{"formula": "Mg₂NiCu₃", "sg": "R3̄m", "xc": "PET-OMat-S (machine-learned potential)", "formation enthalpy [eV/atom]": -0.17}
{"formula": "ScTiN", "sg": "P6̄m2", "xc": "DFT-HSE06", "formation enthalpy [eV/atom]": -1.22}
{"formula": "In₃Ga₃As₂Sb₄", "sg": "P3m1", "xc": "optB86b-vdW", "formation enthalpy [eV/atom]": -0.10}
{"formula": "Rb2AgAuS2", "sg": "P-6m2", "xc": "DFT-HSE06", "formation enthalpy [eV/atom]": -0.68}